Calculations on A-type Sc2O3 with PBEsol yield a conduction-band effective mass of 0.91 m_e.

Calculations on Sc2GeHfO7 [Cm] (-1% biaxial strain parallel to (001)) with r2SCAN yield a conduction-band effective mass of 1.73 m_e.

With PBE, we obtain for GeZrSi2O8 [I-4m2] a conduction-band effective mass of 0.37 m_e.

With mBJ, we obtain for rutile SnO2 ([100] axis strained uniaxially by +2%) a conduction-band effective mass of 0.29 m_e. In the lab, unstrained SnO2 (P42/mnm) shows an electron mass of 0.3 m_e (density-of-states).

Calculations on SnPb4SeTe4 [R3m] with LDA (remark: doubtful) yield a conduction-band effective mass of 0.11 m_e.

Calculations on InSc5Al2N8 [I-4m2] with PBE yield a conduction-band effective mass of 0.36 m_e.

With PBE, we obtain for a two-dimensional (2D) nanosheet of ordered MoS1.5Te0.5 a conduction-band effective mass of 0.52 m_e.

With LDA, we obtain for LiNbO3 [C2/m] (+1% uniaxial strain along [010], other dimensions held) (remark: doubtful) a conduction-band effective mass of 3.21 m_e.